1. Ga2SeS in P1: r2SCAN+D3(BJ) ω$_{max}$(Γ) of the simulation cell 343.0 cm^-1, ΔH$_{mix}$ relative to GaS (R-3m) and GaSe (R-3m) 3.869 meV/atom
2. zinc carbodiimide in R-3m, #166: vdW-DF-cx electron effective mass 0.71 m_e